| compound | system | method | remark | result |
|---|---|---|---|---|
| gas-phase reaction Cu(Me-amd) → Cu + Me-amd | Me-amd: N,N'-dimethylacetamidinate | CCSD(T)//PBE0-D3(BJ) | not checked against measurements; the program warned about an electronic state | molar enthalpy of reaction at 298 K 280.8 kJ/mol |
| the gas-phase abstraction Cu(Me-amd) + OH → Cu(CH3NC(CH3)NCH2) + H2O | Me-amd: N,N'-dimethylacetamidinate | PBE0-D3(BJ)//ωB97X-D3(BJ) | the same calculation in ωB97M-V missed its lab check on transition metals' reaction enthalpies | enthalpy change from reactants to products at 298 K -166.5 kJ/mol |
| the gas-phase protolysis Sn(N(CH3)2)4 + HI → Sn(N(CH3)2)3I + HN(CH3)2 | - | ωB97M-V//ωB97X-D3(BJ) | - | enthalpy change from reactants to products at 298 K -115.7 kJ/mol; reaction Gibbs free energy (T = 100 °C, p = 1 bar) -125.9 kJ/mol; reaction Gibbs free energy (T = 200 °C, p = 1 bar) -129.0 kJ/mol; reaction Gibbs free energy (T = 300 °C, p = 1 bar) -131.9 kJ/mol; reaction Gibbs free energy (T = 400 °C, p = 1 bar) -134.8 kJ/mol |
| gas-phase ligand exchange between PtCl₂(CO)₂ and GeH₄ to form PtHCl(CO)₂ and GeH₃Cl | - | ωB97M-V//ωB97X-D3(BJ) | not checked against measurements | enthalpy change from reactants to products at 298 K -47.3 kJ/mol; reaction Gibbs free energy (T = 100 °C, p = 1 bar) -58.0 kJ/mol; reaction Gibbs free energy (T = 200 °C, p = 1 bar) -61.0 kJ/mol; reaction Gibbs free energy (T = 300 °C, p = 1 bar) -64.0 kJ/mol; reaction Gibbs free energy (T = 400 °C, p = 1 bar) -67.0 kJ/mol |
| gas-phase reaction between Ga(CH₃)₃ and NH₂ yielding Ga(CH₂)(CH₃)₂ and NH₃ by abstraction | - | CCSD(T)//ωB97X-D3(BJ) | - | enthalpy change from reactants to products at 298 K -33.1 kJ/mol |
| gas-phase ligand exchange Ni(EtCp)2 + AlCl3 → Ni(EtCp)Cl + Al(EtCp)Cl2 | - | r2SCAN-D4//ωB97X-D3(BJ) | not checked against measurements | enthalpy change from reactants to products at 298 K 57.9 kJ/mol |
| vapor-phase conversion of HfF₄ to Hf((CH₃)₃CNH)F₃ by protonolysis with (CH₃)₃CNH₂ (byproduct HF) | - | CCSD(T)//ωB97X-D3(BJ) | the same calculation in ωB97M-V missed its lab check on transition metals' reaction enthalpies | enthalpy change from reactants to products at 298 K 89.3 kJ/mol |
| the gas-phase abstraction Ni(tmeda)Cl2 + F → Ni(CH3N(CH3)CH2CHN(CH3)CH3)Cl2 + HF | tmeda: tetramethylethylenediamine | PW6B95-D3(BJ)//ωB97X-D3(BJ) | the same calculation in ωB97M-V missed its lab check on transition metals' reaction enthalpies; spin-contaminated | enthalpy change from reactants to products at 298 K -209.3 kJ/mol |
| the gas-phase silylation GaF3 + Si2Cl6 → Ga(SiCl3)F2 + SiCl3F | - | PW6B95-D3(BJ)//ωB97X-D3(BJ) | not checked against measurements | enthalpy change from reactants to products at 298 K -95.7 kJ/mol |
| gas-phase reaction VOCl₃ + HN(CH₃)₂ → VO(N(CH₃)₂)Cl₂ + HCl | - | PBE0-D3(BJ)//ωB97X-D3(BJ) | the same calculation in ωB97M-V missed its lab check on transition metals' reaction enthalpies | enthalpy change from reactants to products at 298 K -19.5 kJ/mol |
| gas-phase proton-transfer reaction Ta(CH₃)Cl₂F₂ + HF → TaCl₂F₃ + CH₄ | - | PBE0-D3(BJ)//ωB97X-D3(BJ) | the same calculation in ωB97M-V missed its lab check on transition metals' reaction enthalpies | enthalpy change from reactants to products at 298 K -155.6 kJ/mol |
| gas-phase proton-transfer reaction In(CH₃)₃ + HBr → In(CH₃)₂Br + CH₄ | - | CCSD(T)//ωB97X-D3(BJ) | - | enthalpy change from reactants to products at 298 K -177.5 kJ/mol |
| gas-phase oxidative addition Ir(acac)(cod) + SiH₂Cl₂ -> Ir(SiH₂Cl)(acac)(cod)Cl (acac = acetylacetonate, cod = 1,5-cyclooctadiene) | acac: acetylacetonate, cod: 1,5-cyclooctadiene | r2SCAN-D4//ωB97X-D3(BJ) | the same calculation in ωB97M-V missed its lab check on transition metals' reaction enthalpies | enthalpy change from reactants to products at 298 K -24.0 kJ/mol |
| gas-phase proton-transfer reaction Ir(CH₃O)F₅ + CH₃OH → Ir(CH₃O)₂F₄ + HF | - | PW6B95-D3(BJ)//ωB97X-D3(BJ) | the same calculation in ωB97M-V missed its lab check on transition metals' reaction enthalpies; strong spin-orbit coupling is left out | enthalpy change from reactants to products at 298 K -58.5 kJ/mol |
| gas-phase proton-transfer reaction GaClF₂ + HCl → GaCl₂F + HF | - | ωB97M-V//ωB97X-D3(BJ) | - | enthalpy change from reactants to products at 298 K -30.2 kJ/mol; reaction Gibbs free energy (T = 100 °C, p = 1 bar) -29.1 kJ/mol; reaction Gibbs free energy (T = 200 °C, p = 1 bar) -28.9 kJ/mol; reaction Gibbs free energy (T = 300 °C, p = 1 bar) -28.6 kJ/mol; reaction Gibbs free energy (T = 400 °C, p = 1 bar) -28.3 kJ/mol |
| gas-phase formation of Sn(SiCl₃)Cl and SiCl₄ from SnCl₂ and Si₂Cl₆ by silylation | - | PW6B95-D3(BJ)//ωB97X-D3(BJ) | not checked against measurements | enthalpy change from reactants to products at 298 K 36.1 kJ/mol |